With HSE06@PBE, we obtain for a tetragonal ordered TlAl0.5In0.5Se2(100) slab (I-42m) (8.0 Å thick) an ionization potential (IP) of 6.37 eV.